Computed values

With DFT-HSE06, we obtain for the MgY2F8 (001) surface (#12) (slab thickness = 4.3 Å) an ionization potential of 10.91 eV.
With DFT-HSE06, we obtain for the SrInClBr2 (010) surface (#11) (slab thickness = 9.4 Å) an ionization potential of 6.28 eV.
Calculations on the (100) surface of Ge2STe (P21/m) (5.8 Å film) with DFT-PBEsol (remark: doubtful: the cell's symmetry or starting geometry may have kept it from a lower structure) yield an ionization potential of 4.09 eV.
With DFT-HSE06, we obtain for the (100) surface of BaCdAsF (P4/nmm) (8.8 Å film) an ionization potential of 3.93 eV.
Calculations on the Ca3InN3 (001) surface (#63) (slab thickness = 5.0 Å) with DFT-r2SCAN yield an ionization potential of 3.61 eV.
Calculations on the t-LaNbO4 (101) surface (slab thickness = 14.6 Å) with DFT-r2SCAN yield an ionization potential of 5.50 eV.
Calculations on the CaBiO2Cl (010) surface (#11) (slab thickness = 10.2 Å) with DFT-r2SCAN yield an ionization potential of 5.67 eV.
With HSE06+D3, we obtain for a two-dimensional crystal of TiP2O6F2 (#164) (2 monolayers) an ionization potential of 9.09 eV.
Calculations on a two-dimensional crystal of CaMgP2Se6 (#146) (1L) with r2SCAN+rVV10 yield an ionization potential of 6.51 eV.
Calculations on the BaAlSiF (100) surface (#129) (slab thickness = 12.6 Å) with DFT-r2SCAN yield an ionization potential of 3.22 eV.
Calculations on the RbHgBiBr6 (11-20) surface (#149) (slab thickness = 11.0 Å) with mBEEF yield an ionization potential of 7.17 eV.
Calculations on the MgGa2GeN4 (100) surface (#121) (slab thickness = 9.2 Å) with r2SCAN+SOC yield an ionization potential of 6.09 eV.
With DFT-HSE06, we obtain for the ordered In0.25Al0.75P (010) surface (#8) (slab thickness = 9.8 Å) an ionization potential of 6.08 eV.
Calculations on the baddeleyite-type TaNO (110) surface (slab thickness = 10.5 Å) with DFT-r2SCAN yield an ionization potential of 5.53 eV.
With DFT-PBEsol, we obtain for the (100) surface of CaWO4 (I41/amd) (3.7 Å film) an ionization potential of 7.47 eV.
With N12, we obtain for the Cs2AgVS4 (010) surface (#70) (slab thickness = 17.4 Å) an ionization potential of 4.27 eV.
Calculations on the alpha-Gd2S3 (001) surface (slab thickness = 15.1 Å) with DFT-r2SCAN yield an ionization potential of 4.60 eV.
Calculations on the K6O2Se (11-20) surface (#162) (slab thickness = 6.9 Å) with DFT-r2SCAN yield an ionization potential of 2.06 eV.
Calculations on the Sr2CaO3 (10-10) surface (#164) (slab thickness = 9.2 Å) with r2SCAN+D4 yield an ionization potential of 3.15 eV.
Calculations on a two-dimensional crystal of ordered WSe0.5Te1.5 (#8) (1L) with rVV10 (remark: doubtful) yield an ionization potential of 4.75 eV.
With DFT-r2SCAN, we obtain for the BeGeN2 (010) surface (#33) (slab thickness = 11.8 Å) an ionization potential of 6.25 eV.
With DFT-PBEsol, we obtain for the K2NaBi (10-10) surface (#194) (slab thickness = 9.8 Å) an ionization potential of 2.46 eV.
With DFT (LDA), we obtain for the BiGaSe3 (110) surface (#11) (slab thickness = 13.9 Å) an ionization potential of 5.74 eV.
Calculations on the (100) surface of CaPbO3 (Pnma) (11.8 Å film) with DFT (LDA) yield an ionization potential of 6.33 eV.
Calculations on the CuAlSe2 (101) surface (#84) (slab thickness = 8.3 Å) with DFT-PBEsol yield an ionization potential of 5.74 eV.
With HSEsol+SOC, we obtain for the (010) surface of AgBi2S3F (P21/m) (5.9 Å film) an ionization potential of 5.79 eV.
Calculations on a two-dimensional crystal of Sn2GeSe6 (#12) (1L) with PBEsol+D3 yield an ionization potential of 5.72 eV.
Calculations on a lead dopant on a tin site (Pb_Sn) in a sheet of SnPt2Se6 (1 out of 4) with r2SCAN-L yield an ionization potential of 5.91 eV.
Calculations on the (11-20) surface of MgCuAs (P3m1) (8.2 Å film) with r2SCAN+D3(BJ)-ATM yield an ionization potential of 4.47 eV.
With DFT-PBEsol, we obtain for the (010) surface of AlNbO4 (P21212) (9.9 Å film) an ionization potential of 6.61 eV.
With DFT-HSE06, we obtain for the Na2ZnPH (010) surface (#11) (slab thickness = 9.9 Å) an ionization potential of 4.47 eV.
Calculations on the U3O8 (10-10) surface (#189) (slab thickness = 5.9 Å) with DFT-HSE06 yield an ionization potential of 4.24 eV.